Simulation summary

a-InGaZnO₄ (low density, 4.75 g/cc), O atom (neighbours Zn at 1.99 Å (which has 4 O), Zn at 2.12 Å (4 O), In at 2.13 Å (3 O), In at 2.19 Å (5 O); 2.62 Å from the defect) at an O vacancy (charge +1; the missing O was bonded to 3 In and 1 Ga; nearest metals In at 2.3 Å, Ga at 2.3 Å, In at 2.4 Å, In at 2.5 Å and In at 3.6 Å) | HSE06 on r2SCAN geometries (remark: not checked against measurements; a learned potential made the glass; this form is never the stable one in HSE06) | contact hyperfine parameter for O-17: -39.9 MHz | smallest-magnitude principal component of the oxygen-17 hyperfine interaction: -29.8 MHz | principal ¹⁷O hyperfine coupling constant of intermediate magnitude: -29.8 MHz | largest-magnitude principal component of the oxygen-17 hyperfine interaction: -60.0 MHz
Hf(NEtMe)4 adsorbed on amorphous SiO2 with 4.1 F per nm², adsorbed as the whole molecule, 0.69 per square nanometre | ωB97M-V//r2SCAN+rVV10 (remark: not checked against measurements; one small patch, and a learned potential made the glass; the surface is metastable, as it has a lower form) | adsorption energy E_ads (negative = exothermic): -1.54 eV